First-principles data

| Compound | Space group | Case | Functional | Remark | Result |
|---|---|---|---|---|---|
| La2RhPtP2 | No. 187 | (11-20) surface plane, 6.2 Å slab | GAM | - | work function 3.4 eV |
| wurtzite CdTe | No. 186 | Sn on the Te site, 1/18 substitution | PBEsol+SOC | doubtful: the moment doesn't fit the electron count, so bands are partly filled on this k-mesh | net spin moment of the cell 0.558 μB; largest spin moment on one atom 0.131 μB; largest orbital moment on one atom, in size 0.004 μB |
| MgAgSb | No. 120 | Te on the Sb site, 1/8 substitution | DFT-HSE06 | - | substitution energy 0.1 eV |
| Lu2PbCl2 | No. 166 | freestanding sheet, 1 layer thick | HSE06+D3(BJ) | - | calculated band gap 0.3 eV |
| Hf3TiS2Se6 | No. 12 | freestanding sheet, 2 ML | optPBE-vdW | - | calculated smallest direct gap 0.181 eV |
| AgInSn | F-43m | (110) surface, 4.7 Å film | DFT-HSE06 | - | work function 4.2 eV |
| NaLi2CoF6 | No. 146 | - | DFT-PBEsol | - | largest spin moment on one atom 3.097 μB |
| Mg2ZrO4 | No. 12 | (010) surface plane, 5.0 Å slab | DFT-HSE06 | - | calculated band gap 2.2 eV |
| La2In3Al | No. 69 | Zr on the La site (14-fold site), 1/12 substitution | BEEF-vdW | doubtful: it includes the strain energy of another functional's geometry | substitution energy 1.5 eV |
| K3NaH4S4 | No. 1 | - | GW (G₀W₀@HSE06) | - | calculated band gap 5.9 eV |
| CuAu-ordered CuInS2 | No. 115 | Zn on the In site, x_Zn = 25% | DFT-r2SCAN | - | lattice constant a 3.873 Å; lattice constant c 5.470 Å; mean distance from the doped site to its 4 nearest neighbours 2.354 Å; change in volume per atom -3.314 % |
| Ag5In | No. 155 | - | DFT-HSE06 | - | density of states within about 0.4 eV of the Fermi level 0.226 states/eV per atom |
| TaCrGaC | No. 187 | neutral antisite Ga on the Cr sublattice, calculated in a cell of 32 atoms | DFT-r2SCAN | - | mean outward shift of the defect site's first shell of neighbours 0.061 Å; largest shift of a host atom 0.087 Å |
| Ag3Cu2Al2 | No. 160 | Rh on the Cu site (next to 6 Ag and 6 Cu), 1/8 substitution | DFT-r2SCAN | - | lattice constant a 2.827 Å; lattice constant c 46.13 Å; mean distance from the doped site to its 12 nearest neighbours 2.792 Å; change in volume per atom 0.274 % |
| LiP | P21/c | Sn substituting for P (4-fold site), 1 in 32 | DFT-PBEsol | doubtful | net spin moment of the cell 0.161 μB; largest spin moment on one atom 0.022 μB |
| MgCdSe2 | P-4m2 | As substituting for Se, 1 in 16 | r2SCAN+rVV10 | - | net spin moment of the cell 1 μB; largest spin moment on one atom 0.358 μB |